First-principles data

ωB97M-V/SMD//B3LYP-D4 run on the aqueous cleavage of the Si-N bond of Si(NH2)(OH)2-NHSiH3 (a cluster model of silicon nitride) by HF with HCl, 3 further explicit waters, etchant at 1 mol/L, its parts already together, associative path (remark: this method missed its lab check) finished: free energy of the pre-reaction complex with respect to the isolated reactants at 25 °C = -32.7 kJ/mol, Gibbs free energy of the first transition state (Si-F bond formation and H transfer) relative to the separated reactants at 25 °C = -19.7 kJ/mol, Gibbs free energy at 25 °C of adduct intermediate Int1 referenced to the infinitely separated reactants = -51.5 kJ/mol, Gibbs free energy of the second intermediate (adduct) relative to the separated reactants at 25 °C = -87.5 kJ/mol, G(product complex) − G(separated reactants) at 25 °C = -113.0 kJ/mol
ωB97M-V/C-PCM//B3LYP-D4 run on aqueous cleavage of the Si-O bond of Si(OH)3-OAs(OH)2 (a cluster model of arsenic-doped oxide) by H3PO4 with H3O⁺, associative reaction path, 1 M etchant as a preformed complex, 3 added explicit waters (remark: this method missed its lab check; a structure keeps a stray imaginary mode) finished: free energy of the pre-reaction complex with respect to the isolated reactants at 25 °C = 18.2 kJ/mol
ωB97M-V/C-PCM//B3LYP-D4 run on the aqueous cleavage of the Si-H bond of SiH(SiH3)(OH)-H (a cluster model of silicon) by HF, 3 further explicit waters, etchant at 1 mol/L, associative path (remark: this method missed its lab check) finished: free energy of the pre-reaction complex with respect to the isolated reactants at 25 °C = 22.5 kJ/mol, ΔG(INT) vs. separated reactants (adduct, 25 °C) = 63.9 kJ/mol, free energy of the second transition state (Si–H bond breaking and hydrogen transfer) with respect to the isolated reactants at 25 °C = 68.9 kJ/mol, G(product complex) − G(separated reactants) at 25 °C = -74.1 kJ/mol
r²SCAN-D4/SMD//B3LYP-D4 run on aqueous cleavage of the Si-O bond of Si(OH)3-OAs(OH)2 (a cluster model of arsenic-doped oxide) by F⁻ with NH4⁺, associative reaction path, 1 M etchant as a preformed complex, 3 added explicit waters (remark: this method missed its lab check) finished: free energy of the pre-reaction complex with respect to the isolated reactants at 25 °C = -3.7 kJ/mol, G(TS1) − G(separated reactants) for Si–F formation at 25 °C = 32.4 kJ/mol, ΔG(INT) vs. separated reactants (adduct, 25 °C) = 18.9 kJ/mol, Gibbs free energy of TS2 (Si–O bond cleavage) relative to the separated reactants at 25 °C = 36.9 kJ/mol, G(product complex) − G(separated reactants) at 25 °C = 11.1 kJ/mol
ωB97M-V/C-PCM//B3LYP-D4 run on oxidative attack of aqueous H2O2, together with HCl, on the Si–Ge bond of the SiGe model cluster SiH(GeH3)2-GeH3, 3 additional explicit water molecules, 1 M preassociated etchant, single-step oxidation (remark: this method missed its lab check) finished: free energy of the pre-reaction complex with respect to the isolated reactants at 25 °C = 43.2 kJ/mol, Gibbs free energy of activation from the separated reactants, Si–O and Ge–O forming, Si–Ge and O–O breaking, 2 H transferred, T = 25 °C = 151.2 kJ/mol, G(product complex) − G(separated reactants) at 25 °C = -382.4 kJ/mol
ωB97M-V/C-PCM//B3LYP-D4 run on aqueous hydrolysis of the Si–P bond in the Si(OH)3–PH2 cluster model of P-doped Si, 3 additional explicit water molecules, pure water, associative mechanism (remark: this method missed its lab check) finished: free energy of the pre-reaction complex with respect to the isolated reactants at 25 °C = 12.3 kJ/mol, G(TS1) − G(separated reactants) for Si–O formation at 25 °C = 54.7 kJ/mol, Gibbs free energy at 25 °C of adduct intermediate Int1 referenced to the infinitely separated reactants = 53.0 kJ/mol, Gibbs free energy ΔG at 25 °C of the second transition state, in which the Si–P bond breaks and H is transferred, referenced to infinitely separated reactants = 93.7 kJ/mol, G_rel of intermediate 2 after bond scission and attachment of a new group to the center (25 °C, reference: separated reactants) = 66.1 kJ/mol, free energy of the H-transfer transition state TS3 relative to the isolated reactants at 25 °C = 76.7 kJ/mol
ωB97M-V/C-PCM//B3LYP-D4 run on water-induced Mo–O bond scission in aqueous MoO2(OH)-OMoO2OH (a molecular model of MoO3), hydrolysis route, +1 explicit H2O, neat water (remark: this method missed its lab check; includes the metal's uptake of water; the metal may hold too few waters; forms with a further bridge, which can be much lower, were left out) finished: free energy of the pre-reaction complex with respect to the isolated reactants at 25 °C = -24.2 kJ/mol, Gibbs energy of the transition state relative to the separated reactants (Mo-O breaks and 2 H transfers, 25 °C) = 23.7 kJ/mol, G(product complex) − G(separated reactants) at 25 °C = 21.6 kJ/mol
r²SCAN-D4/SMD//B3LYP-D4 run on oxidative attack of aqueous H2O2, together with NH3, on the Ge–Si bond of the SiGe model cluster GeH(OH)2-SiH3, 3 extra waters included explicitly, relative to the preassociated etchant at 1 M, multistep oxidation path (remark: this method missed its lab check) finished: free energy of the pre-reaction complex with respect to the isolated reactants at 25 °C = 11.5 kJ/mol, Gibbs free energy of the first transition state (Si-O bond formation and H transfer) relative to the separated reactants at 25 °C = 39.0 kJ/mol, Gibbs energy change on forming the intermediate (bond not yet broken) from the isolated reactants at 25 °C = 31.3 kJ/mol, Gibbs energy of the second transition state relative to the separated reactants (Ge-O forms, Ge-Si breaks, O-O breaks and 2 H transfers, 25 °C) = 20.8 kJ/mol, G(product complex) − G(separated reactants) at 25 °C = -437.9 kJ/mol
PBE0-D3(BJ)/SMD//B3LYP-D4 run on aqueous-phase Si–Ge bond scission by HF + H3O⁺ in the SiGe model cluster SiH(GeH3)(OH)-GeH3, associative reaction path, 1 M etchant as a preformed complex, 3 added explicit waters (remark: this method missed its lab check) finished: free energy of the pre-reaction complex with respect to the isolated reactants at 25 °C = 16.9 kJ/mol, relative Gibbs free energy of TS1 (Si-F bond forming and 2 H transfers, 25 °C, separated reactants set to zero) = 49.6 kJ/mol, ΔG(INT) vs. separated reactants (adduct, 25 °C) = 26.7 kJ/mol, ΔG_TS2 (Si-Ge breaking + 2 H transfers, T = 25 °C, relative to the free reactants) = 97.8 kJ/mol, G(product complex) − G(separated reactants) at 25 °C = -67.9 kJ/mol
PBE0-D3(BJ)/SMD//B3LYP-D4 run on Al-O bond cleavage of the Al silicate cluster model Al(OH)2(H2O)-OSi(OH)3 by acid hydrolysis with H3O⁺ in water, hydrolysis in 1 M etchant with 3 extra explicit solvent waters (remark: this method missed its lab check; includes the metal's uptake of water; the metal may hold too few waters; forms with a further bridge, which can be much lower, were left out) finished: free energy of the pre-reaction complex with respect to the isolated reactants at 25 °C = -15.1 kJ/mol, G(product complex) − G(separated reactants) at 25 °C = 8.4 kJ/mol
ωB97M-V/C-PCM//B3LYP-D4 run on aqueous-phase Si–Ge bond scission by HF + H3O⁺ in the SiGe model cluster SiH2(GeH3)-GeH3, associative reaction path, 1 M etchant as a preformed complex, 3 added explicit waters (remark: this method missed its lab check) finished: free energy of the pre-reaction complex with respect to the isolated reactants at 25 °C = 47.7 kJ/mol, Gibbs free energy at 25 °C of adduct intermediate Int1 referenced to the infinitely separated reactants = 144.8 kJ/mol, G_rel of intermediate 2 after bond scission and attachment of a new group to the center (25 °C, reference: separated reactants) = 161.9 kJ/mol, G(product complex) − G(separated reactants) at 25 °C = -22.9 kJ/mol
ωB97M-V/C-PCM//B3LYP-D4 run on Si-O bond-breaking step in wet etching of low-k OSG (modeled by the Si(CH3)F2-OSiH3 cluster) by aqueous F⁻, 3 additional explicit water molecules, 1 M etchant, associative mechanism (remark: this method missed its lab check) finished: free energy of the pre-reaction complex with respect to the isolated reactants at 25 °C = 33.8 kJ/mol, G(TS1) − G(separated reactants) for Si–F formation at 25 °C = 34.9 kJ/mol, ΔG(INT) vs. separated reactants (adduct, 25 °C) = 10.0 kJ/mol, G(product complex) − G(separated reactants) at 25 °C = 17.2 kJ/mol